DFT results

Q: What does r2SCAN+rVV10 give for the reaction Si (adatom) + Ge (top layer) → Si (top layer) + Ge (adatom) (an adatom's exchange into the top layer) on clean Ge(001) 2×1 (2.56 nm² slab cell)?
A: The zero-point correction to the activation barrier is -0.01 eV and the ΔE_ZPE of the reaction is 0.00 eV.

Task: estimate the r2SCAN+rVV10 result for the reaction O-SiH(NMe2)2* + NH2 → O-SiH(NMe2)(NMeCH2)* + NH3 (hydrogen abstraction by a radical; following O-H* + SiH(NMe2)3 → O-SiH(NMe2)2* + HNMe2; the grafted Si is bonded to one O of the surface) on (101) surface of α-cristobalite SiO2 with 4.9 Q³ silanols per nm² (periodic cell with a 1.63 nm² cross section).
Answer: zero-point energy correction to the activation barrier from the adsorbed state -0.08 eV, ZPE(TS) − ZPE(separated reactants) -0.01 eV and zero-point energy correction to the reaction energy (separated reactants to separated products) 0.03 eV

Task: estimate the r2SCAN+rVV10 result for the etch step (*Si)GeHCl2 + HF(g) → *SiH + GeHCl2F(g) (HF breaking the last Ge-Si back bond) on (111)-oriented silicon in which every top surface atom carries one H atom (periodic slab with a lateral area of 1.15 nm²).
Answer: ZPE correction to the activation energy from the adsorbed state -0.13 eV, change in zero-point energy from the separated reactants to the transition state -0.08 eV, ZPE correction to E_ads (before reaction) 0.05 eV and zero-point energy correction to the reaction energy from separated reactants to separated products 0.00 eV

Task: estimate the r2SCAN+rVV10 result for the reaction H* + H* → H2(g) (recombinative desorption) at the two atoms of one dimer (Ge-H and Ge-H) on Ge(001) surface with a 2×1 surface unit cell and H termination (2.56 nm² slab cell).
Answer: zero-point correction to the activation barrier -0.12 eV and ZPE correction to the reaction energy, with separated products as the final state -0.13 eV